## a-In–Ga–Zn–O with cation ratio In:Ga:Zn = 2:1:2, Zn atom (bonded to 4 O at 1.91 to 2.02 Å) (the highest in coupling of 3 such), quenched, defect-free, sample ID 6
LAK on r2SCAN geometries results
remark: such values missed their lab check; a learned potential made the glass
nuclear quadrupole coupling constant C_Q of ⁶⁷Zn: 18.0 MHz

## a-GaZnO (Ga:Zn = 1:5), Zn atom (bonded to 4 O; 3.30 Å from the defect) (the lower in coupling of 2 such) at an O vacancy holding one H (charge -1; as H on metal; the missing O was bonded to 1 Ga and 3 Zn; nearest metals Ga at 1.6 Å, Zn at 1.7 Å, Zn at 2.1 Å, Zn at 2.2 Å and Zn at 3.0 Å)
r2SCAN results
remark: such values missed their lab check; a learned potential made the glass; it may ionize in a larger cell; metals trap two of the electrons, and in HSE06 such forms are almost never as stable as charge +1
nuclear quadrupole coupling constant C_Q of ⁶⁷Zn: -18.3 MHz
quadrupolar asymmetry parameter η_Q: 0.34

## a-GaZnO (Ga:Zn = 2:1), Zn atom (bonded to 4 O at 1.91 to 2.05 Å), quenched, defect-free, sample ID 6
LAK on r2SCAN geometries results
remark: such values missed their lab check; a learned potential made the glass
nuclear quadrupole coupling constant C_Q of ⁶⁷Zn: 22.7 MHz

## a-InZnO (In:Zn = 5:1), Zn atom (neighbours O at 1.85, 1.91 and 1.94 Å; nearest metal Zn at 3.28 Å; 2.68 Å from the defect) at an O vacancy (charge +2; the missing O was bonded to 3 In and 1 Zn; nearest metals In at 2.2 Å, In at 2.3 Å, Zn at 2.7 Å, In at 2.7 Å and In at 3.4 Å)
HSE06 on r2SCAN geometries results
remark: such values missed their lab check; a learned potential made the glass
nuclear quadrupole coupling constant C_Q of ⁶⁷Zn: 55.4 MHz
quadrupolar asymmetry parameter η_Q: 0.19

## a-GaZnO (Ga:Zn = 1:2), Zn atom (bonded to 3 O at 1.85 to 2.00 Å), quenched, defect-free, sample ID 4
LAK on r2SCAN geometries results
remark: such values missed their lab check; a learned potential made the glass
nuclear quadrupole coupling constant C_Q of ⁶⁷Zn: 51.5 MHz

## a-InZnO (In:Zn = 1:2), Zn atom (bonded to 5 O; 3.86 Å from the defect) at interstitial H (charge -1; as a hydroxyl; nearest metals Zn at 2.2 Å, In at 2.5 Å, Zn at 2.5 Å, Zn at 2.6 Å and Zn at 2.7 Å)
LAK on r2SCAN geometries results
remark: such values missed their lab check; a learned potential made the glass; it may ionize in a larger cell; metals trap two of the electrons, and in HSE06 such forms are almost never as stable as charge +1; includes a lasting rearrangement of the glass
nuclear quadrupole coupling constant C_Q of ⁶⁷Zn: 8.0 MHz

## a-In–Ga–Zn–O with cation ratio In:Ga:Zn = 2:1:3, Zn atom (bonded to 4 O at 1.90 to 1.99 Å), quenched, defect-free, sample ID 7
r2SCAN with semicore states results
remark: such values missed their lab check; a learned potential made the glass
nuclear quadrupole coupling constant C_Q of ⁶⁷Zn: 19.8 MHz

## a-GaZnO (Ga:Zn = 1:1), Zn atom (bonded to 5 O at 1.95 to 2.22 Å), quenched, defect-free, sample ID 3
LAK on r2SCAN geometries results
remark: such values missed their lab check; a learned potential made the glass
nuclear quadrupole coupling constant C_Q of ⁶⁷Zn: -14.9 MHz

## amorphous InGaZnO4 of low density (5.24 g/cm³), Zn atom (bonded to 5 O; to 4 O without the defect; 3.97 Å from the defect) at an O vacancy with one H 3.1 Å away (charge -1; as H on metal; the missing O was bonded to 1 In, 2 Ga and 1 Zn; the metals nearest to the vacant site are Zn at 1.6 Å, In at 2.0 Å, Ga at 2.3 Å, In at 3.2 Å and Ga at 3.4 Å)
r2SCAN results
remark: such values missed their lab check; a learned potential made the glass; it may ionize in a larger cell; metals trap two of the electrons, and in HSE06 such forms are almost never as stable as charge +1
nuclear quadrupole coupling constant C_Q of ⁶⁷Zn: 15.0 MHz
quadrupolar asymmetry parameter η_Q: 0.84

## a-InZnO (In:Zn = 1:3), Zn atom (bonded to 4 O; 3.17 Å from the defect) at interstitial H (charge +1; as a hydroxyl; nearest metals Zn at 2.4 Å, Zn at 2.5 Å, In at 2.6 Å, In at 2.9 Å and Zn at 2.9 Å)
HSE06 on r2SCAN geometries results
remark: such values missed their lab check; a learned potential made the glass; includes a lasting rearrangement of the glass
nuclear quadrupole coupling constant C_Q of ⁶⁷Zn: -9.8 MHz

## a-In–Ga–Zn–O with cation ratio In:Ga:Zn = 3:2:1, Zn atom (bonded to 5 O; 3.33 Å from the defect) at interstitial H (charge +1; as a hydroxyl; nearest metals Ga at 2.2 Å, Ga at 2.4 Å, Zn at 2.5 Å, In at 3.0 Å and In at 3.0 Å)
HSE06 on r2SCAN geometries results
remark: such values missed their lab check; a learned potential made the glass
nuclear quadrupole coupling constant C_Q of ⁶⁷Zn: -31.9 MHz

## a-In–Ga–Zn–O with cation ratio In:Ga:Zn = 5:1:6, Zn atom (bonded to 4 O; 3.58 Å from the defect) at interstitial H (charge -1; as a hydroxyl; nearest metals Zn at 2.4 Å, Zn at 2.4 Å, Zn at 2.4 Å, Ga at 2.6 Å and In at 2.7 Å)
HSE06 on r2SCAN geometries results
remark: such values missed their lab check; a learned potential made the glass; it may ionize in a larger cell; metals trap two of the electrons, and in HSE06 such forms are almost never as stable as charge +1; includes a lasting rearrangement of the glass
nuclear quadrupole coupling constant C_Q of ⁶⁷Zn: 16.9 MHz

## a-In–Ga–Zn–O with cation ratio In:Ga:Zn = 1:3:6, Zn atom (bonded to 4 O; 3.63 Å from the defect) at an O vacancy holding one H (charge +1; as H on metal; the missing O was bonded to 4 Zn; nearest metals Zn at 2.0 Å, Zn at 2.0 Å, Zn at 2.9 Å, Zn at 2.9 Å and Zn at 3.3 Å)
LAK on r2SCAN geometries results
remark: such values missed their lab check; a learned potential made the glass
nuclear quadrupole coupling constant C_Q of ⁶⁷Zn: -24.6 MHz

## a-GaZnO (Ga:Zn = 5:1), Zn atom (bonded to 5 O; 3.89 Å from the defect) at an O vacancy (charge +2; the missing O was bonded to 3 Ga; nearest metals Ga at 1.9 Å, Ga at 2.6 Å, Ga at 2.8 Å, Ga at 3.0 Å and Ga at 3.0 Å)
LAK on r2SCAN geometries results
remark: such values missed their lab check; a learned potential made the glass; includes a lasting rearrangement of the glass
nuclear quadrupole coupling constant C_Q of ⁶⁷Zn: 30.9 MHz

## a-InZnO (In:Zn = 1:5), Zn atom (bonded to 4 O at 1.94 to 2.04 Å), quenched, defect-free, sample ID 4
r2SCAN with semicore states results
remark: such values missed their lab check; a learned potential made the glass
nuclear quadrupole coupling constant C_Q of ⁶⁷Zn: -8.5 MHz

## amorphous In-Zn oxide (In:Zn = 2:1), Zn atom (neighbours O at 1.96, 2.00, 2.06 and 2.14 Å; H at 1.67 Å; nearest metal In at 3.00 Å; 1.67 Å from the defect) at interstitial H (charge -1; as H on metal; nearest metals Zn at 1.7 Å, In at 1.9 Å, In at 2.7 Å, In at 3.1 Å and In at 3.2 Å)
r2SCAN results
remark: such values missed their lab check; a learned potential made the glass; usually not the lowest form at this charge; the sign means little, as η is near 1
nuclear quadrupole coupling constant C_Q of ⁶⁷Zn: -9.1 MHz
quadrupolar asymmetry parameter η_Q: 1